Relaxed structures from a DFT study of W(NtBu)2(NMe2)2 adsorbed on a free monolayer of WS2

They can include metastable forms and reference structures, such as a clean host or a free molecule. Learned potentials proposed many of the starting structures, and made any amorphous part.

A slab (C12H30N4S32W17), relaxed in r2SCAN+rVV10 with the first atom held:
95
Lattice="12.6823 0 0 -6.3411 10.9832 0 0 0 27" pbc="T T F"
S 1.585 0.915 5
S 4.754 0.914 4.996
S 7.928 0.917 4.992
S 11.099 0.915 4.997
S 0 3.661 4.996
S 3.171 3.66 4.994
S 6.343 3.663 4.993
S 9.513 3.663 4.997
S -1.586 6.407 5
S 1.584 6.408 4.994
S 4.759 6.409 4.994
S 7.928 6.408 5
S -3.171 9.152 5.001
S -0.002 9.152 4.996
S 3.172 9.154 4.992
S 6.343 9.153 4.999
W 0 1.831 6.561
W 3.172 1.831 6.56
W 6.341 1.831 6.554
W 9.513 1.831 6.556
W -1.585 4.577 6.561
W 1.588 4.578 6.555
W 4.756 4.577 6.554
W 7.927 4.577 6.56
W -3.17 7.322 6.564
W 0.001 7.323 6.56
W 3.171 7.322 6.554
W 6.342 7.323 6.561
W -4.756 10.068 6.563
W -1.585 10.068 6.561
W 1.585 10.068 6.554
W 4.756 10.068 6.559
S 1.586 0.917 8.126
S 4.759 0.917 8.123
S 7.928 0.916 8.114
S 11.094 0.916 8.124
S 0.006 3.663 8.116
S 3.172 3.663 8.121
S 6.338 3.66 8.113
S 9.511 3.658 8.124
S -1.583 6.407 8.126
S 1.588 6.408 8.12
S 4.755 6.407 8.121
S 7.926 6.406 8.126
S -3.169 9.154 8.126
S 0.002 9.155 8.122
S 3.167 9.151 8.112
S 6.34 9.152 8.125
H -1.363 4.2 10.542
H 6.924 1.953 10.639
H -0.135 2.067 10.562
H 7.879 4.352 10.604
H 4.54 10.043 10.615
H 2.004 10.54 10.627
H 6.29 4.964 11.104
H 4.192 8.362 11.07
H 1.694 8.853 11.086
H 5.353 2.603 11.15
C 6.322 2.24 11.504
C 7.247 4.579 11.466
C 4.377 9.368 11.458
C 1.907 9.854 11.471
C -1.426 4.14 11.638
C -0.23 2.055 11.658
H -0.256 1.017 11.987
H -2.334 4.647 11.958
H -0.559 4.681 12.045
H 6.161 1.351 12.116
H 0.671 2.531 12.069
N -1.428 2.757 12.077
H 7.737 5.358 12.054
H 5.287 9.347 12.061
H 1.063 10.184 12.08
C 7.045 3.318 12.316
C 3.192 9.856 12.303
N 8.337 2.851 12.728
N 9.831 0.202 12.755
W 9.799 1.933 13.11
H 2.797 7.923 13.21
H 5.236 4.034 13.283
C 3.019 8.945 13.525
C 6.224 3.663 13.565
H 3.932 8.932 14.122
H 6.101 2.777 14.191
H 6.73 4.432 14.151
H 2.201 9.305 14.151
N 10.094 2.104 15.043
H 9.216 4.008 15.16
H 10.962 0.214 15.305
C 9.708 3.279 15.803
C 10.716 1.101 15.885
H 11.639 1.486 16.343
H -2.097 3.757 16.26
H 9.017 3.008 16.614
H 10.041 0.809 16.703

A slab (C12H30N4S32W17), relaxed in r2SCAN+rVV10 with the first atom held:
95
Lattice="12.6823 0 0 -6.3411 10.9832 0 0 0 27" pbc="T T F"
S 1.585 0.915 5
S 4.756 0.915 4.999
S 7.926 0.915 4.999
S 11.097 0.913 5.001
S 0.001 3.663 5.001
S 3.171 3.665 5.003
S 6.34 3.665 5.003
S 9.51 3.663 5.001
S -1.586 6.409 5.003
S 1.586 6.409 5.007
S 4.755 6.409 5.008
S 7.925 6.409 5.007
S -3.172 9.152 5.004
S 0.001 9.152 5.003
S 3.171 9.152 5.006
S 6.34 9.152 5.006
W -0.001 1.832 6.561
W 3.171 1.833 6.561
W 6.341 1.832 6.561
W 9.512 1.832 6.561
W -1.586 4.575 6.562
W 1.585 4.577 6.567
W 4.756 4.577 6.568
W 7.926 4.577 6.567
W -3.171 7.323 6.568
W 0 7.323 6.568
W 3.17 7.323 6.57
W 6.341 7.324 6.57
W -4.756 10.069 6.566
W -1.586 10.068 6.563
W 1.585 10.069 6.566
W 4.756 10.069 6.568
S 1.584 0.92 8.119
S 4.756 0.915 8.12
S 7.927 0.92 8.119
S 11.097 0.918 8.128
S -0.001 3.66 8.128
S 3.171 3.66 8.13
S 6.341 3.66 8.13
S 9.512 3.66 8.127
S -1.586 6.402 8.123
S 1.584 6.407 8.133
S 4.755 6.407 8.133
S 7.927 6.407 8.133
S -3.169 9.157 8.131
S -0.003 9.156 8.13
S 3.17 9.155 8.132
S 6.341 9.155 8.132
H -2.842 7.337 10.538
H 3.355 1.253 10.601
H 6.164 1.263 10.642
H -0.377 7.326 10.562
H 1.444 10.233 10.614
H -4.684 10.287 10.63
H 9.104 0.335 11.096
H 0.389 0.448 11.112
H 7.51 2.313 11.129
H 2.059 2.365 11.091
C 2.829 1.68 11.457
C 6.719 1.654 11.497
C 1.957 10.68 11.469
C -5.167 10.767 11.484
C -2.828 7.438 11.633
C -0.426 7.407 11.658
H -3.714 7.993 11.936
H 3.55 2.247 12.049
H 0.467 7.926 12.002
H 6.031 2.24 12.109
H -2.887 6.424 12.054
H -0.415 6.384 12.061
N -1.622 8.115 12.07
H 2.397 9.875 12.062
H -5.627 9.991 12.098
C 7.306 0.502 12.318
C 2.21 0.565 12.304
N -3.119 10.625 12.73
N -0.075 10.595 12.745
W -1.607 9.787 13.102
H 0.756 1.873 13.249
H 8.825 1.737 13.259
C 1.539 1.17 13.543
C 8.019 1.061 13.555
H 8.447 0.25 14.146
H 2.276 1.701 14.149
H 1.09 0.386 14.154
H 7.314 1.61 14.181
N -1.621 9.442 15.034
H -3.711 9.437 15.199
H 0.465 9.45 15.251
C -2.83 9.283 15.819
C -0.43 9.289 15.848
H -2.886 8.278 16.258
H -0.379 8.283 16.287
H -2.854 10.006 16.646
H -0.432 10.011 16.677

A slab (C12H30N4S32W17), relaxed in r2SCAN+rVV10 with the first atom held:
95
Lattice="12.6823 0 0 -6.3411 10.9832 0 0 0 27" pbc="T T F"
S 1.585 0.915 5
S 4.759 0.915 5
S 7.929 0.916 5.002
S 11.098 0.916 5.002
S 0.001 3.66 5.006
S 3.172 3.66 5.002
S 6.344 3.66 5.006
S 9.513 3.66 5.007
S -1.584 6.404 5.005
S 1.586 6.404 5.003
S 4.759 6.403 5.003
S 7.928 6.404 5.006
S -3.169 9.148 5
S 0.002 9.15 4.998
S 3.173 9.15 4.998
S 6.343 9.149 4.999
W 0.001 1.829 6.566
W 3.172 1.827 6.561
W 6.343 1.828 6.566
W 9.514 1.829 6.567
W -1.584 4.575 6.569
W 1.586 4.575 6.567
W 4.757 4.574 6.566
W 7.928 4.574 6.569
W -3.169 7.32 6.567
W 0.002 7.321 6.565
W 3.172 7.319 6.562
W 6.343 7.32 6.566
W -4.754 10.066 6.56
W -1.584 10.066 6.56
W 1.587 10.067 6.561
W 4.758 10.067 6.56
S 1.588 0.912 8.127
S 4.757 0.912 8.126
S 7.929 0.911 8.129
S 11.099 0.911 8.129
S 0.002 3.659 8.132
S 3.172 3.654 8.121
S 6.341 3.658 8.132
S 9.513 3.658 8.132
S -1.583 6.407 8.131
S 1.588 6.409 8.13
S 4.754 6.406 8.13
S 7.928 6.406 8.131
S 3.174 9.149 8.12
S -3.169 9.153 8.127
S 0.001 9.155 8.118
S 6.344 9.155 8.119
H 1.873 4.588 10.509
H 4.331 4.512 10.586
H 6.149 7.41 10.584
H 1.784 9.482 10.593
H 0.034 7.586 10.664
H 4.587 9.464 10.685
H 7.512 8.443 11.061
H 0.535 10.634 11.104
H -1.189 8.77 11.163
H 5.974 10.467 11.16
C 6.694 7.822 11.436
C -0.418 8.084 11.524
C 5.173 9.824 11.534
C 1.291 9.928 11.458
C 1.862 4.7 11.603
C 4.262 4.596 11.68
H 0.989 5.29 11.877
H 1.757 3.694 12.031
H 5.163 5.089 12.042
H 7.119 6.992 12.004
H 2.041 10.474 12.032
H 4.236 3.574 12.085
N 3.078 5.34 12.066
H -0.892 7.324 12.15
H 4.516 10.417 12.172
C 5.744 8.641 12.321
C 0.655 8.836 12.323
N 1.647 7.884 12.734
N 4.687 7.774 12.757
W 3.134 7.005 13.107
H -5.365 9.817 13.249
H -0.745 10.186 13.288
C 6.501 9.156 13.552
C 0.026 9.466 13.571
H 6.921 8.322 14.116
H -0.431 8.697 14.197
H 5.825 9.71 14.205
H 0.788 9.98 14.158
N 3.109 6.65 15.037
H 1.016 6.651 15.181
H 5.192 6.651 15.275
C 1.89 6.493 15.81
C 4.291 6.489 15.863
H 1.827 5.488 16.247
H 4.334 5.481 16.297
H 1.86 7.216 16.637
H 4.283 7.206 16.695

A slab (C12H30N4S32W17), relaxed in r2SCAN+rVV10 with the first atom held:
95
Lattice="12.6823 0 0 -6.3411 10.9832 0 0 0 27" pbc="T T F"
S 1.585 0.915 5
S 4.756 0.915 5
S 7.925 0.915 5.003
S 11.095 0.916 4.998
S -0.001 3.664 5.003
S 3.17 3.663 5.004
S 6.339 3.663 5.005
S 9.511 3.663 5.004
S -1.588 6.406 5.005
S 1.584 6.407 5.002
S 4.755 6.405 5.005
S 7.925 6.407 5.004
S -3.173 9.151 5.002
S -0.001 9.152 5.002
S 3.168 9.152 5.002
S 6.341 9.151 5.001
W -0.002 1.831 6.561
W 3.17 1.831 6.562
W 6.34 1.831 6.565
W 9.51 1.831 6.564
W -1.586 4.576 6.568
W 1.584 4.577 6.567
W 4.754 4.576 6.569
W 7.925 4.577 6.567
W -3.173 7.322 6.566
W -0.003 7.323 6.564
W 3.17 7.323 6.565
W 6.34 7.322 6.566
W -4.757 10.068 6.564
W -1.587 10.067 6.563
W 1.584 10.068 6.565
W 4.755 10.067 6.561
S 1.583 0.917 8.121
S 4.756 0.912 8.121
S 7.925 0.916 8.129
S 11.095 0.912 8.118
S 0 3.659 8.13
S 3.168 3.658 8.131
S 6.341 3.66 8.131
S 9.509 3.66 8.13
S -1.587 6.408 8.13
S 1.583 6.412 8.122
S 4.754 6.408 8.131
S 7.925 6.407 8.13
S -3.173 9.154 8.128
S -0.003 9.154 8.128
S 3.171 9.154 8.128
S 6.34 9.154 8.128
H 2.951 0.622 10.633
H -1.444 2.634 10.618
H 0.318 5.524 10.634
H 2.775 5.47 10.564
H 0.179 0.625 10.654
H 4.642 2.563 10.683
H 9.907 1.542 11.05
H -2.096 10.491 11.119
H 5.162 10.547 11.085
H 5.911 1.423 11.171
C 3.471 0.187 11.489
C 12.284 0.217 11.486
C 5.121 2.083 11.54
C 10.704 2.175 11.452
C 0.378 5.439 11.73
C 2.779 5.383 11.66
H 10.25 2.97 12.048
H 3.665 4.823 11.954
N 1.575 4.721 12.125
H -0.515 4.925 12.082
H 2.854 6.4 12.068
H 0.379 6.46 12.136
H -6.067 10.604 12.105
H -3.594 10.595 12.069
H 5.574 2.86 12.159
C 11.676 1.354 12.311
C 4.082 1.295 12.35
N 0.024 2.237 12.776
N 3.066 2.213 12.777
H 10.137 0.104 13.196
W 1.551 3.045 13.151
H -0.805 10.969 13.295
C 10.934 0.776 13.522
C 4.747 0.682 13.589
H 10.489 1.578 14.114
H 4.008 0.144 14.184
H 11.625 0.22 14.157
H 5.188 1.464 14.21
N 1.544 3.375 15.085
H 3.633 3.476 15.242
H -0.538 3.263 15.31
C 0.351 3.461 15.906
C 2.749 3.583 15.867
H 2.76 4.584 16.317
H 0.253 4.458 16.357
H 0.391 2.731 16.727
H 2.81 2.852 16.686

The free adsorbate (C12H30N4W), relaxed in r2SCAN+rVV10:
47
C12H30N4W
W -0.006 -0.642 0.308
C 3.45 1.39 0.708
C 2.535 1.088 -0.486
C 3.347 0.434 -1.61
C 1.898 2.384 -0.991
N 1.524 0.163 -0.059
H 3.914 0.471 1.072
H 2.873 1.831 1.522
H 4.239 2.087 0.42
H 2.697 0.192 -2.453
H 4.135 1.107 -1.957
H 3.811 -0.489 -1.257
H 1.31 2.847 -0.196
H 1.234 2.175 -1.83
H 2.665 3.09 -1.316
C -1.847 2.231 -1.406
C -2.497 1.118 -0.581
C -3.208 1.721 0.636
C -3.506 0.352 -1.446
N -1.505 0.191 -0.117
H -1.127 2.779 -0.799
H -1.32 1.805 -2.262
H -2.602 2.93 -1.773
H -3.682 0.936 1.228
H -2.49 2.244 1.27
H -3.978 2.429 0.32
H -3.002 -0.098 -2.303
H -4.287 1.022 -1.812
H -3.975 -0.444 -0.865
C 1.194 -3.061 -1.061
N -0.005 -2.34 -0.679
C -1.206 -3.036 -1.103
H 1.223 -3.219 -2.148
H 2.083 -2.505 -0.77
H 1.23 -4.05 -0.583
H -1.198 -3.196 -2.19
H -2.093 -2.46 -0.846
H -1.28 -4.022 -0.626
C 1.14 -1.035 3.084
N -0.042 -0.921 2.252
C -1.259 -1.051 3.03
H 2.041 -0.894 2.491
H 1.191 -2.021 3.565
H 1.127 -0.28 3.883
H -1.295 -0.291 3.824
H -1.315 -2.035 3.514
H -2.134 -0.928 2.395
